| Formula | System | Theory | Remark | Core-level C 1s binding energy (from the vacuum level of the adsorbate-free surface, calibrated to one measured line) [eV] |
|---|---|---|---|---|
| (0001)-oriented hexagonal La2O3 with a hydroxylated surface carrying 10.0 OH sites per nm² | C atom (in C9H24HfN3; bonded to 3 H and N; one of 3 alike) of the adsorbed product of the step O-H* + Hf(NEtMe)4 → O-Hf(NEtMe)3* + HNEtMe, coverage 0.83 per nm² | PBEsol ΔSCF on r2SCAN+rVV10 geometries | its lab check passed, but had no case like this; one of several forms of this termination; the surface is metastable, as it has a lower form; the product may have lower forms; a little less sure, as it converged slowly | 289.24 |
| hydroxylated (-111) face of monoclinic-phase HfO2 bearing 2.3 terminal and 2.3 bridging OH groups per square nanometer | C atom (in C4H12NSi; bonded to 3 H and C; one of 2 alike) of the adsorbed product of the step O-H* + SiH2(NEt2)2 → O-SiH2(NEt2)* + HNEt2, coverage 0.76 per nm² | PBEsol ΔSCF on r2SCAN+rVV10 geometries | its lab check passed, but had no case like this; the product may have lower forms | 289.76 |